Computed values

monoclinic Sr2Ag2ZrSe4S (#8) by SevenNet-0 (machine-learned potential) => formation energy from the elements -1.26 eV/atom